DFT results

## trigonal Nb2N [P-31m, no. 162], iridium hopping between interstitial positions
PBEsol on r²SCAN geometries results
remark: not checked against measurements; a lower, disordered structure isn't counted
in-plane migration barrier, (001) plane: 0.65 eV
migration energy for three-dimensional diffusion: 1.96 eV
solution energy at the highest saddle point, relative to bulk Ir: 6.73 eV

## hexagonal Ti5Si3 [P63/mcm, no. 193], bismuth diffusion via vacancies, on Ti's site, paired with a vacancy of Ti
PBEsol on r²SCAN geometries results
remark: not checked against measurements; activation energies built on it missed their lab check
energy barrier for migration parallel to [001]: 2.49 eV
upper bound on the migration barrier for three-dimensional diffusion: 3.50 eV
maximum saddle-point energy of the dopant-moving jumps, with the lowest dopant–vacancy pair as zero: 2.49 eV

## diffusion of the Ni self-interstitial along the coincidence interface of NiAl(110) with O-terminated α-quartz SiO2(0001), matched at 15:8 surface cells, rotated by 30°, SiO2 strained by 2.9% and 0.8%
RPBE results
remark: the same calculation in r2SCAN missed its lab check; an idealized interface; metastable, as the host can rebuild around the defect
migration activation energy E_a,m parallel to [001]: 1.81 eV
migration activation energy E_a,m parallel to [1-10]: 1.99 eV
lowest activation energy for migration along the boundary minus that in the bulk: 1.63 eV
migration barrier in the easiest direction minus the bulk's, plus the segregation energy: -1.81 eV

## ScAl [Pm-3m], Nb migration by the vacancy mechanism, on Sc's site, paired with a vacancy of Sc
optB86b-vdW on r²SCAN geometries results
remark: not checked against measurements; the whole cell distorts, so it may depend on the cell's size; activation energies built on it missed their lab check
migration energy for three-dimensional diffusion: 1.66 eV
maximum saddle-point energy of the dopant-moving jumps, with the lowest dopant–vacancy pair as zero: 1.66 eV

## RhSi [Pnma], Au migration by the vacancy mechanism, on Rh's site, paired with a vacancy of Rh, axes b < a < c
PBEsol on r²SCAN geometries results
remark: not checked against measurements; an upper bound; activation energies built on it missed their lab check
energy barrier for migration parallel to [010]: 3.14 eV
upper limit of the migration energy within the (001) plane: 3.30 eV
maximum saddle-point energy of the dopant-moving jumps, with the lowest dopant–vacancy pair as zero: 2.65 eV

## tetragonal Al3Ru2 [I4/mmm, no. 139], beryllium diffusion via vacancies, on Ru's site, paired with a vacancy of Ru
PBEsol on r²SCAN geometries results
remark: not checked against measurements; activation energies built on it missed their lab check
in-plane migration barrier, (001) plane: 3.14 eV
upper bound on the migration barrier for three-dimensional diffusion: 5.50 eV
maximum saddle-point energy of the dopant-moving jumps, with the lowest dopant–vacancy pair as zero: 3.14 eV

## hexagonal HfB2 [P6/mmm, no. 191], zinc diffusion via vacancies, on Hf's site, paired with a vacancy of Hf
RPBE on r²SCAN geometries results
remark: not checked against measurements; an upper bound; activation energies built on it missed their lab check
in-plane migration barrier, (001) plane: 4.71 eV
upper bound on the migration barrier for three-dimensional diffusion: 8.50 eV
maximum saddle-point energy of the dopant-moving jumps, with the lowest dopant–vacancy pair as zero: 0.05 eV

## Ta4N5 [I4/m], La migration by the interstitial mechanism
DFT (r2SCAN) results
remark: not checked against measurements; a lower path may be missing
energy barrier for migration parallel to [001]: 5.14 eV
upper bound on the migration barrier for three-dimensional diffusion: 5.38 eV
solution energy at the highest saddle point, relative to bulk La: 7.73 eV

## hexagonal Pd2Si [P-62m, no. 189], indium diffusion via vacancies, on Pd's site, paired with a vacancy of Pd
PBEsol on r²SCAN geometries results
remark: not checked against measurements; activation energies built on it missed their lab check
in-plane migration barrier, (001) plane: 1.35 eV
upper bound on the migration barrier for three-dimensional diffusion: 1.76 eV
maximum saddle-point energy of the dopant-moving jumps, with the lowest dopant–vacancy pair as zero: 1.35 eV

## diffusion of the interstitial F along the coincidence interface of tetragonal WSi2(110) with Ti-terminated TiN(111), matched at 4:9 surface cells, rotated by 0.2°, TiN strained by 1.2% and 0.4%
DFT (r2SCAN) results
remark: this method missed its lab check; an idealized interface
migration activation energy E_a,m parallel to [-111]: 1.65 eV
migration energy barrier for the in-plane direction perpendicular to [-111]: 1.65 eV
lowest activation energy for migration along the boundary minus that in the bulk: 1.33 eV
migration barrier in the easiest direction minus the bulk's, plus the segregation energy: -3.13 eV

## W [Pm-3n], Be migration by the interstitial mechanism
PBEsol on r²SCAN geometries results
remark: not checked against measurements; activation energies built on it missed their lab check
migration energy for three-dimensional diffusion: 0.33 eV

## hexagonal TaB2 [P6/mmm, no. 191], antimony diffusion via vacancies, on Ta's site, paired with a vacancy of Ta
RPBE on r²SCAN geometries results
remark: not checked against measurements; activation energies built on it missed their lab check
in-plane migration barrier, (001) plane: 5.35 eV
upper bound on the migration barrier for three-dimensional diffusion: 7.23 eV
maximum saddle-point energy of the dopant-moving jumps, with the lowest dopant–vacancy pair as zero: 1.95 eV

## GaP, arsenic–vacancy pair moving on the phosphorus sublattice, path: the lowest for long-range travel, charge +1
DFT (r2SCAN) results
remark: not checked against measurements
diffusion barrier: 2.85 eV
volume of migration, defined as +∂E_m/∂p: 4.8 Å3
minimum ∂E_m/∂ε_biax over orientations, (001) plane, tensile strain positive: -156 meV/%
maximum ∂E_m/∂ε_biax over orientations, (001) plane, tensile strain positive: 211 meV/%
smallest signed change in migration barrier per unit tensile strain over all orientations, uniaxial stress along [110]: -110 meV/%
max. dE_m/dε over orientations (uniaxial stress ∥ [110], tensile ε > 0): 135 meV/%

## cubic AlNi [Pm-3m, no. 221], bismuth diffusion via vacancies, on Al's site, paired with a vacancy of Al
PBEsol on r²SCAN geometries results
remark: not checked against measurements; an upper bound; activation energies built on it missed their lab check
migration energy for three-dimensional diffusion: 2.46 eV
maximum saddle-point energy of the dopant-moving jumps, with the lowest dopant–vacancy pair as zero: 1.23 eV

## cubic NbC [Fm-3m, no. 225], magnesium hopping between interstitial positions
PBEsol on r²SCAN geometries results
remark: not checked against measurements; the ideal crystal is unstable in this method
migration energy for three-dimensional diffusion: 1.56 eV
solution energy at the highest saddle point, relative to bulk Mg: 10.36 eV

## orthorhombic TiSi2 [Cmcm, no. 63], vanadium hopping between interstitial positions, axes a < c < b
DFT (r2SCAN) results
remark: not checked against measurements
energy barrier for migration parallel to [100]: 2.24 eV
in-plane migration barrier, (010) plane: 2.40 eV
upper bound on the migration barrier for three-dimensional diffusion: 3.46 eV
solution energy at the highest saddle point, relative to bulk V: 4.89 eV

## diffusion of the pair of substitutional B and a vacancy on Si sites along the Σ11 (113)[1-10] symmetric tilt grain boundary in fluorite NiSi2
DFT-PBEsol results
remark: not checked against measurements
migration activation energy E_a,m parallel to [1-10]: 1.40 eV
migration activation energy E_a,m parallel to [33-2]: 2.57 eV

## cubic TiC [Fm-3m, no. 225], tin hopping between interstitial positions
DFT (r2SCAN) results
remark: not checked against measurements
migration energy for three-dimensional diffusion: 4.56 eV
solution energy at the highest saddle point, relative to bulk Sn: 14.16 eV
relative energy of the true interstitial configuration, referenced to the most stable configuration with the atom on a host site: 3.05 eV
activation energy for migration as a true interstitial, with no stop on a host atom's site: 1.51 eV

## NbSi2 [P6222], Cr migration by the interstitial mechanism
RPBE on r²SCAN geometries results
remark: not checked against measurements
energy barrier for migration parallel to [001]: 1.63 eV
migration energy for three-dimensional diffusion: 1.77 eV
solution energy at the highest saddle point, relative to bulk Cr: 4.30 eV

## tetragonal MoSi2 [I4/mmm, no. 139], vanadium diffusion via vacancies, on Mo's site, paired with a vacancy of Mo
optB86b-vdW on r²SCAN geometries results
remark: not checked against measurements; an upper bound; activation energies built on it missed their lab check
in-plane migration barrier, (001) plane: 5.88 eV
upper bound on the migration barrier for three-dimensional diffusion: 8.11 eV
maximum saddle-point energy of the dopant-moving jumps, with the lowest dopant–vacancy pair as zero: 5.37 eV

## cubic AlRh [Pm-3m, no. 221], palladium diffusion via vacancies, on Rh's site, paired with a vacancy of Rh
DFT (r2SCAN) results
remark: not checked against measurements; an upper bound; activation energies built on it missed their lab check
migration energy for three-dimensional diffusion: 3.57 eV
maximum saddle-point energy of the dopant-moving jumps, with the lowest dopant–vacancy pair as zero: 2.81 eV

## cubic CoSi2 [Fm-3m, no. 225], beryllium hopping between interstitial positions
DFT (r2SCAN) results
remark: not checked against measurements
migration energy for three-dimensional diffusion: 2.45 eV
solution energy at the highest saddle point, relative to bulk Be: 3.11 eV

## tetragonal IrO2 [P42/mnm, no. 136], lithium hopping between interstitial positions
PBEsol on r²SCAN geometries results
remark: not checked against measurements
energy barrier for migration parallel to [001]: 0.21 eV
migration energy for three-dimensional diffusion: 2.01 eV
solution energy at the highest saddle point, relative to bulk Li: -0.96 eV

## GaSb, boron hopping between interstitial positions, path: the lowest for long-range travel, charge +1
hybrid DFT (HSE06) results
remark: not checked against measurements
diffusion barrier: 0.88 eV